Calculated properties

orthorhombic PbCl₂, In-for-Pb substitution, site fraction 1/8 by DFT-PBEsol → lattice parameter along the a axis 7.594 Å, lattice parameter b 4.444 Å, c 9.015 Å, average bond length at the dopant site (7 nearest neighbors) 2.882 Å, ΔV/V (per-atom volumes) -0.802 %
TaNbCN (010) [#8], film thickness 9.0 Å by DFT (r2SCAN) → density of states within about 0.2 eV of the Fermi energy 0.529 states/eV per atom
InGa₂As₃ (100) [#44], film thickness 4.1 Å by DFT (LDA) → CBM depth below vacuum 3.88 eV
hexagonal ZnSe, neutral Se vacancy, +2% biaxial (0001) strain, 36-atom supercell, Se-rich conditions by DFT-PBE → defect formation energy 3.39 eV
In3AlP2As2 [Cm], (010) surface, 10.4 Å film by PET-OMAD-S (machine-learned potential) → surface energy per unit area 0.64 J/m2
fcc Cu, neutral N at an interstitial site, 27-atom supercell, referenced to the pure elements by DFT-PBEsol (remark: doubtful) → defect formation energy 1.91 eV
SnSi₄C₅ [#8], neutral Si vacancy (site 3 of 4), 30-atom supercell, referenced to the pure elements by DFT (r2SCAN) (remark: doubtful: it includes the strain energy of another functional's geometry) → defect formation energy 7.82 eV
Sn3SSe5, neutral Se vacancy (site 2 of 5) in a sheet, 27-atom cell by HSEsol (remark: doubtful) → CBM depth below vacuum 4.69 eV
rock salt TiN, neutral N vacancy, Ti-rich limit, 32-atom supercell by DFT-PBEsol → defect formation energy -0.99 eV
bismuthinite (Bi₂S₃) [#62], atomically thin sheet, 2-layer by PBE+D3(BJ) → energy of cleavage 0.73 J/m2
CoAuZn₂ [#123] by DFT-PBE → density of states within about 0.2 eV of the Fermi energy 0.462 states/eV per atom, average Fermi velocity 4.525 10⁵ m/s, degree of spin polarisation around EF 19.98 %, highest spin magnetic moment among all atomic sites 0.260 Bohr magnetons
Gd2O3, (0001) film, about 12 Å thick by DFT-PBEsol → CBM depth below vacuum 2.86 eV
Fe₂CoNi [#123] by DFT-PBE → density of states within about 0.2 eV of the Fermi energy 0.998 states/eV per atom, average Fermi velocity 3.101 10⁵ m/s, degree of spin polarisation around EF -61.25 %, highest spin magnetic moment among all atomic sites 2.600 Bohr magnetons
Cd₅HgS₆ [#156], neutral Cd vacancy (site 4 of 5), 36-atom simulation cell by r2SCAN+rVV10 (remark: doubtful: the moment doesn't fit the electron count, so bands are partly filled on this k-mesh) → calculated maximum gap around the Fermi energy 1.068 eV, calculated energy separation between the highest filled and lowest empty states 0.000 eV
AgAlCl4 [C2/m], sheet, 2 layers by rev-vdW-DF2 → CBM depth below vacuum 3.68 eV
Cs2AgGaF6 [Fm-3m] by DFT-PBE → total (electronic + ionic) dielectric constant 9.4
LaYNb₂O₈ [#5] by SevenNet-l3i5 (machine-learned potential) → Voigt–Reuss–Hill shear modulus 40.12 GPa, E_VRH 107.4 GPa, Poisson's ratio (Voigt–Reuss–Hill average) 0.338
WRh3 [P63/mmc] by DFT-PBE → density of states within about 0.2 eV of the Fermi energy 0.775 states/eV per atom
Cu₂AlGaS₄ [#82] by PBE+D3(BJ) → mean atomic volume 18.5 Å³/atom
SnSi₂Ge₃ (11-20) [#156], 8.1 Å thick hydrogen-passivated film by DFT-PBEsol → CBM depth below vacuum 3.42 eV
NbWMo₂S₈ [#25], neutral Mo vacancy (site 1 of 2), 24-atom supercell, referenced to the pure elements by PET-MAD-S 1.6 (machine-learned potential) (remark: doubtful: it includes the strain energy of another functional's geometry) → defect formation energy 5.49 eV
In₆Ga₆S₆Te₅Se [#157] by PBE+D3(BJ) → E_f -0.39 eV per atom
MgHgZn₃S₅ [#8], neutral Hg on the Zn site (site 1 of 3), 30-atom supercell, referenced to the pure elements by SevenNet-l3i5 (machine-learned potential) → defect formation energy 1.42 eV
alpha-CdSO₄ (100), film thickness 13.0 Å by SevenNet-l3i5 (machine-learned potential) → surface energy per unit area 0.32 J/m2